DFT results

[MEAM (force field)] Fe3Co3Ni(11-20) slab in R3m, 4.9 Å film: surface energy = 2.19 J/m²
[DFT-HSE06] Ni5Si2(110) slab in Cccm, 10.0 Å film (remark: doubtful: it includes the strain energy of another functional's geometry): surface energy = 1.98 J/m²
[DFT-r2SCAN] KAuS3(001) slab in C2/c, 13.8 Å film: surface energy = 0.12 J/m²
[DFT-PBEsol] ScNi8P2 in C2/m, (001) surface, 20.2 Å film: surface energy = 2.17 J/m²
[PET-OMat-S (machine-learned potential)] Rb2ReBr6(110) slab in Fm-3m, 11.1 Å film (remark: not the ground state): surface energy = 0.06 J/m²
[MACE-MPA-0 (machine-learned potential)] UFeSi(010) slab in Pnma, 7.7 Å film: surface energy = 1.71 J/m²
[DFT-HSE06] YAgS2 in P3m1, (11-20) surface, 6.0 Å film: surface energy = 0.64 J/m²
[DFT-HSE06] Ca2GeS4(001) slab in Fddd, 11.3 Å film: surface energy = 0.39 J/m²
[HSE12s] Ti3Ge in Cmcm, (110) surface, 10.0 Å film (remark: doubtful: it includes the strain energy of another functional's geometry): surface energy = 2.32 J/m²
[DFT-r2SCAN] YGa3Al2(11-20) slab in P-3m1, 6.8 Å film: surface energy = 0.97 J/m²
[PET-OMat-S (machine-learned potential)] SmCoSb2 in P4/nmm, (100) surface, 8.6 Å film: surface energy = 0.79 J/m²
[DFT (LDA)] Sc3ZnAl3Ge2(10-10) slab in P-62m, 17.6 Å film (remark: doubtful: it includes the strain energy of another functional's geometry): surface energy = 1.40 J/m²
[DFT-PBEsol] AgCl in P42/mnm, (110) surface, 22.5 Å film (remark: doubtful: the cells may differ in a second way, such as a distortion that only some of them made, so their differences needn't come from the stated change): surface energy = 0.07 J/m²
[DFT-r2SCAN] ScZrTiAl(100) slab in P4/nmm, 8.3 Å film: surface energy = 1.62 J/m²
[DFT-HSE06] LaPbO2Cl(001) slab in P21/m, 15.8 Å film: surface energy = 0.34 J/m²
[PBEsol+U] SrCaCr2O8(100) slab in I-4m2, 7.4 Å film (remark: doubtful: it includes the strain energy of another functional's geometry): surface energy = 0.32 J/m²